transition-state theory on RPBE with r2SCAN+rVV10's prefactor run on single copper adatom at an A-type step, with its square microfacet, on Os(0001) (remark: the same calculation in r2SCAN+rVV10 missed its lab check on barriers) finished: rate per path of descending the step by a hop (25 °C) = 1.7e+09 s⁻¹, rate per path of descending the step by a hop (100 °C) = 7.3e+09 s⁻¹, rate per path of descending the step by a hop (250 °C) = 3.8e+10 s⁻¹, rate per path of descending the step by a hop (400 °C) = 9.5e+10 s⁻¹
DD-r2SCAN run on w-aluminum nitride, Si_Al-V_N complex, spin-polarized, total moment 0 μB at charge state 0 and 1 μB at charge state -1 (remark: a lower electronic state was found; from an extrapolated curve; such barriers missed their lab check, and real ones can be far lower) finished: classical capture barrier from the configuration-coordinate curves (electron capture at charge 0) = 0.10 eV